Simulation summary

Calculations on a neutral vacant tungsten site in WS<sub>2</sub> (space group #194) (under -1.5% of biaxial strain in the (0001) plane, 24-atom cell) with vdW-DF-cx yield a calculated gap between filled and empty levels of 0.000 eV.

With PBE+D3, we obtain for gallium incorporated on the indium sublattice in chalcopyrite InCuSe<sub>2</sub> (1 in 8) a calculated gap between filled and empty levels of 0.000 eV.